the product complex of the gas-phase ligand exchange MoO2(C2H5)Cl + Zn(C2H5)2 → MoO2(C2H5)2 + Zn(C2H5)Cl, singlet / ωB97X-V / total Hirshfeld charge on the first reactant's atoms -0.27 e